Computed values

| Compound | System | Method | In-Sb WBO (bond to leaving group) | IAO charge on the central In atom [e] | IAO atomic charge on the departing Sb atom [e] | WBI(In–Br, forming) |
|---|---|---|---|---|---|---|
| the transition state in the aqueous oxidation of the In-Sb bond of InCl2(H2O)-SbH2 (a cluster model of InSb) by Br2 | 3 further explicit waters, etchant at 1 mol/L, one-step oxidation; at this point: In-Br forms, Sb-Br forms, In-Sb breaks and Br-Br breaks | ωB97M-V/SMD//B3LYP-D4 | 0.89 | 0.91 | 0.26 | 0.03 |